With HSE06@PBE, we obtain for a 2D form of SnSe (tin selenide) (both in-plane lattice constants changed by +1.5%) an electron affinity of 3.4 eV.